Simulation summary

1. CaSr₃S₄ (Cmmm): r2SCAN+rVV10 rms displacement at 298 K (Sr, a) 0.088 Å, rms displacement at 298 K (Sr, b) 0.088 Å, rms displacement at 298 K (Sr, c) 0.087 Å, rms displacement at 298 K (Ca, a) 0.094 Å, rms displacement at 298 K (Ca, b) 0.094 Å, rms displacement at 298 K (Ca, c) 0.096 Å
2. chalcopyrite ZnGeP₂ (I4̄2d): r²SCAN mean on site force constant (Zn) 119 N/m, mean on site force constant (Ge) 217 N/m, mean on site force constant (P) 197 N/m
3. t-Se: r2SCAN+rVV10 and r2SCAN strongest infrared line 144 cm-1, strongest infrared line's intensity 21.5 km/mol, total infrared intensity 30.6 km/mol, highest polar longitudinal frequency 222 cm-1
4. In₂PdLa (Cmcm): r²SCAN rms displacement at 298 K (La, a) 0.097 Å, rms displacement at 298 K (La, b) 0.104 Å, rms displacement at 298 K (La, c) 0.104 Å, rms displacement at 298 K (Pd, a) 0.098 Å, rms displacement at 298 K (Pd, b) 0.109 Å, rms displacement at 298 K (Pd, c) 0.103 Å
5. Co₄Cu₃LaO₁₂ (Im3̄): r2SCAN+U vibrational free energy (50 K) 77 meV/atom, vibrational free energy (100 K) 76 meV/atom, vibrational free energy (200 K) 71 meV/atom, vibrational free energy (298 K) 59 meV/atom, vibrational free energy (600 K) -12 meV/atom, vibrational free energy (1000 K) -159 meV/atom
6. MnRbBr₃ (P6₃cm): r2SCAN+U+rVV10 and HSE06 largest longitudinal e 0.21 C/m², largest clamped film e31f 0.09 C/m², largest harvesting figure 0.08 GPa
7. CrNaF₄ (P2₁/c), absolute temperature 300 K: r2SCAN+U frequency below which heat is carried (50%) 60 cm-1, frequency below which heat is carried (90%) 388 cm-1
8. RhY₂Si₃ (P6₃/mmc): r²SCAN electron phonon coupling lambda 0.26, three lowest branches share of lambda 7 %, superconducting temperature 0.00 K, superconducting temperature anisotropic 0.00 K, Sommerfeld coefficient with phonon enhancement 4.6 mJ/(K² mol of formula units), states of both spins at Fermi level 0.26 per eV per atom
9. B2 ScRu (Pm-3m): r²SCAN (remark: without LO-TO splitting) highest zone-center phonon 214 cm-1
10. cubic OsBaO₃: r²SCAN formation energy -1.90 eV/atom
11. InBi₃Se₆ (R3m): r2SCAN+rVV10 rms displacement along one axis at 298 K (Bi) 0.112 Å, rms displacement along one axis at 298 K (In) 0.130 Å, rms displacement along one axis at 298 K (Se) 0.109 Å
12. Ba₄O₃F₂ (C2/m): r²SCAN rms displacement at 298 K (Ba, a) 0.111 Å, rms displacement at 298 K (Ba, b) 0.103 Å, rms displacement at 298 K (Ba, c) 0.103 Å, rms displacement at 298 K (O, a) 0.117 Å, rms displacement at 298 K (O, b) 0.112 Å, rms displacement at 298 K (O, c) 0.117 Å
13. MgS (R3m): r²SCAN mean longitudinal polar phonon 54 meV
14. HfSnO4 (I41md): r²SCAN (remark: signs depend on the cell's orientation) piezoelectric strain coefficient (d15) 0.7 pC/N, piezoelectric strain coefficient (d31) -0.2 pC/N, piezoelectric strain coefficient (d33) 0.5 pC/N
15. AgMgRuF6 (P-31c): r²SCAN isochoric specific heat at 298 K 0.548 J/(g K)
16. Sr₃Ge₂B₆O₁₆ (P1̄), hole transport: HSE06 + SOC (remark: The holes are so heavy that they may hop rather than move in bands, which the calculation assumes) Seebeck coefficient at 300 K (doping 1e+18 per cm³) 740 μV/K, Seebeck coefficient at 300 K (doping 1e+19 per cm³) 542 μV/K, Seebeck coefficient at 300 K (doping 1e+20 per cm³) 344 μV/K, Seebeck coefficient at 300 K (doping 1e+21 per cm³) 150 μV/K